Calculated properties

At the rVV10 level, monoclinic C$_{2}$H$_{6}$Hg$_{2}$O$_{6}$S$_{2}$ (space group #15) (at 1.5 GPa) shows a conduction-band effective mass of 0.62 m_e. According to DFT (PBEsol), monoclinic ordered MnSe$_{0.5}$Te$_{0.5}$ (space group #8) (remark: doubtful) has a conduction-band effective mass of 1.37 m_e. According to DFT-LDA, PbSb2O6 (space group P-31m) (-4.5% biaxial strain in the (0001) plane, other dimensions held) has a conduction-band effective mass of 0.39 m_e. At the M11-L level, CaSbO3 (space group C2/m) shows a conduction-band effective mass of 0.48 m_e. At the r2SCAN+D3(BJ) level, CBrAs (space group R3m) (remark: doubtful) shows a conduction-band effective mass of 1.11 m_e. According to DFT (PBEsol), a sheet of Sn2SeTe (remark: doubtful) has a conduction-band effective mass of 0.09 m_e. At the rev-vdW-DF2 level, CoI3 (space group C2/m) (+1.6% uniaxial strain along [010], other dimensions held) (remark: doubtful) shows a conduction-band effective mass of 1.11 m_e. At the r2SCAN+D3(BJ) level, triclinic Sb$_{4}$SeO$_{7}$ (space group #2) (remark: doubtful: the gap is so narrow that the bands may be inverted) shows a conduction-band effective mass of 0.85 m_e. According to DFT (PBEsol), BaMgMnO4 (space group I4mm) (remark: doubtful: it relaxed to a cell whose proportions differ from the given one's by over 8%) has a conduction-band effective mass of 0.44 m_e. At the DFT (PBEsol) level, monoclinic Cd$_{2}$Zr$_{3}$O$_{8}$ (space group #12) (+1.5% biaxial strain in the (010) plane, other dimensions held) shows a conduction-band effective mass of 0.47 m_e. At the HSE06+D3 level, trigonal Hf$_{2}$SnS$_{2}$Se$_{4}$ (space group #156) (at 2 GPa) shows a conduction-band effective mass of 0.42 m_e. According to mTASK, C32H34N2O2S2 (space group P-1) (remark: doubtful) has a conduction-band effective mass of 3.43 m_e. According to DFT (PBEsol), trigonal Pb$_{5}$ZnS$_{3}$Te$_{3}$ (space group #156) (remark: doubtful: the gap is so narrow that the bands may be inverted) has a conduction-band effective mass of 0.19 m_e. At the rVV10 level, triclinic C$_{20}$H$_{17}$ClN$_{2}$O$_{4}$ (space group #1) (at 4 GPa) (remark: doubtful) shows a conduction-band effective mass of 4.67 m_e. According to AK13, rhombohedral Ga$_{3}$Al$_{4}$P$_{6}$N (space group #160) has a conduction-band effective mass of 0.29 m_e. At the HSE06+D3(BJ) level, LaHI2 (space group R3m) (remark: doubtful) shows a conduction-band effective mass of 0.93 m_e.